Computed values

According to DFT (r2SCAN), TlIn3 [P4/mmm] has a mean atomic volume of 27 Å^3/atom.